Rh3IrAl4 [P4/mmm], +2% biaxial strain in the (110) plane, other dimensions held | PBEsol | density of electronic states g(E) within roughly 0.2 eV on either side of the Fermi level 0.340 states/eV per atom | strain energy 16.01 meV atom⁻¹ | direction-averaged in-plane stress σ_ip (positive for tension) 9.211 GPa